Simulation summary

Task: estimate the r2SCAN on a learned potential's geometries result for an extra B atom in amorphous Ta36Si14N50 (mean over cells) (remark: a learned potential made the glass; too high, as those sites weren't relaxed in DFT).
Answer: median ΔE_site of the other sites above the global-minimum site 2.83 eV